Computed values

crystal & space group & functional & result \\
\hline
Sr$_2$LaSb$_2$ & P-3m1 & r2SCAN+rVV10 & minimum Sr–Sb interatomic distance 3.21 Å; minimum La–Sb interatomic distance 3.39 Å \\
MnRuP & P21/c & r2SCAN meta-GGA & Fermi-level DOS projected onto Mn 3d orbitals (per eV per Mn atom) 0.68; Fermi-level DOS projected onto Ru 4d orbitals (per eV per Ru atom) 0.85; Fermi-level DOS projected onto P 3p orbitals (per eV per P atom) 0.17 \\
Ti$_2$MnNiPt$_2$Al$_2$ & P-4m2 & r2SCAN meta-GGA & max. NQR freq. (Al) 0.391 MHz \\
parawollastonite-type cadmium metasilicate & - & r2SCAN meta-GGA & m$_e$* 0.40 m_0 \\
La$_3$Ni$_2$In$_4$ & C2/m & r2SCAN meta-GGA & reflectance at 450 nm 53 %; reflectance at 550 nm 56 %; reflectance at 633 nm 53 %; reflectance at 650 nm 54 % \\
Sr$_2$MgAg$_3$Bi$_4$ & P-4m2 & r2SCAN+rVV10 & interband ε$_2$ at 0.5 eV 6.3; interband ε$_2$ at 0.75 eV 15; interband ε$_2$ at 1 eV 7.7; interband ε$_2$ at 1.25 eV 7.7; interband ε$_2$ at 1.5 eV 7.8; interband ε$_2$ at 2 eV 16 \\
NaYCo$_2$F$_8$ & Cmmm & HSE06 hybrid DFT & theoretical smallest direct gap 5.05 eV \\
CaAu$_4$Zn$_9$ & I4/mcm & r2SCAN meta-GGA & per-atom electron population of the occupied Au(5d) states 9.8; occupied Au 5d band centre relative to E$_F$ -5.09 eV; per-atom electron population of the occupied Zn(3d) states 10; occupied Zn 3d band centre relative to E$_F$ -7.65 eV \\
BiRhBr6 & C2 & r2SCAN+rVV10 & electric field gradient V$_{zz}$ at Bi 9.99 ×10²¹ V/m²; EFG asymmetry parameter η at the Bi site 0.24; abs(C$_Q$) for Bi 102 MHz; max. NQR freq. (Bi) 16.9 MHz; electric field gradient V$_{zz}$ at Rh 1.18 ×10²¹ V/m²; EFG asymmetry parameter η at the Rh site 0.90 \\
SrIrPdSi2 & I-4m2 & r2SCAN meta-GGA & abs(C$_Q$) for Pd 47.4 MHz; max. NQR freq. (Pd) 14.2 MHz; electric field gradient V$_{zz}$ at Si -2.04 ×10²¹ V/m²; EFG asymmetry parameter η at the Si site 0.62 \\
Cu$_6$GaAl$_3$ & P2$_1$/m & r2SCAN meta-GGA & maximum ρλ over the transport axes 12.5 ×10⁻¹⁶ Ω m² \\
La6IrSe5 & C2/m & r2SCAN+rVV10 & mean Bader charge on lanthanum atoms 1.57 e; mean Bader charge on iridium atoms -2.24 e; mean Bader charge on selenium atoms -1.44 e \\
YNiP & P6$_3$/mmc & r2SCAN meta-GGA & plasma frequency 3.89 eV; Fermi-surface rms average of v$_F$ 4.25 ×10⁵ m/s; resistivity–mean free path product (ρλ) 15.0 ×10⁻¹⁶ Ω m²; minimum unscreened plasma frequency 2.78 eV; Drude plasma energy (maximum over directions) 4.34 eV; product of bulk resistivity and mean free path (ρ$_{0λ}$) along the optimal axis 12.8 ×10⁻¹⁶ Ω m² \\
RbPaOS$_2$ & P2$_1$/m & HSE06 hybrid DFT & theoretical smallest direct gap 3.49 eV; theoretical band gap including spin-orbit coupling 3.39 eV; theoretical direct band gap with SOC 3.46 eV \\
NaSr2CrF8 & P21/c & r2SCAN+U & m$_e$* 37.00 m_0 \\
Sr$_2$PtCu$_3$Sn$_4$ & P-4m2 & r2SCAN meta-GGA & per-atom electron population of the occupied Pt(5d) states 9.2; occupied Pt 5d band centre relative to E$_F$ -3.36 eV; per-atom electron population of the occupied Cu(3d) states 9.8; occupied Cu 3d band centre relative to E$_F$ -3.21 eV; per-atom electron population of the occupied Sn(5s) states 1.6; occupied Sn 5s band centre relative to E$_F$ -7.49 eV \\
Ca$_2$YNi$_6$Zn$_9$ & P6/mmm & r2SCAN meta-GGA & maximum ρλ over the transport axes 19.5 ×10⁻¹⁶ Ω m² \\
Co5NdP3 & #62 & r2SCAN meta-GGA & Fermi-level DOS projected onto Nd 5d orbitals (per eV per Nd atom) 0.22; Fermi-level DOS projected onto Co 3d orbitals (per eV per Co atom) 0.32; Fermi-level DOS projected onto P 3p orbitals (per eV per P atom) 0.089 \\
Rb2Li2PbO4 & C2/m & r2SCAN meta-GGA & hole mass 4° off the a-axis 1.8 m_0; b-axis hole mass m$_h$,b 5.3 m_0; hole effective mass m$_h$* at 4° from the (001) normal 5.5 m_0 \\
Np$_2$AsN$_2$ & P-3m1 & r2SCAN meta-GGA & interband ε$_2$ at 3 eV 9.2; interband ε$_2$ at 5 eV 6.5 \\
RbVTe$_2$ & C2/c & r2SCAN+rVV10 & net magnetization 0.50 μB/atom \\
Ba$_2$Pt$_2$Ge & C2/c & r2SCAN meta-GGA & per-atom electron population of the occupied Ge(4p) states 3.4; occupied Ge 4p band centre relative to E$_F$ -2.91 eV \\
Zr$_8$CN$_2$ & C2/m & r2SCAN meta-GGA & mean Bader charge on zirconium atoms 0.78 e; mean Bader charge on carbon atoms -2.31 e; mean Bader charge on nitrogen atoms -1.97 e \\
La3YS4 & Cmmm & r2SCAN meta-GGA & interband ε$_2$ at 0.5 eV 18; interband ε$_2$ at 0.75 eV 6.6; interband ε$_2$ at 1 eV 3.5; interband ε$_2$ at 1.25 eV 2.2; interband ε$_2$ at 1.5 eV 1.8; interband ε$_2$ at 2 eV 1.9 \\